Ge, vacancy–F complex (V_Ge–F_i), at the measured lattice, charge 0, spin 1/2, about Cs symmetry, nucleus: Ge with 3 Ge at 2.43 to 2.46 Å and 1 F at 2.80 Å, with the most spin by HSE06 (remark: sensitive to the k-mesh; the isotropic part lacks core polarization) → isotropic ⁷³Ge hyperfine constant -193 MHz, ⁷³Ge anisotropic hf coupling A_aniso (A∥ = A_iso + 2A_aniso) -22.9 MHz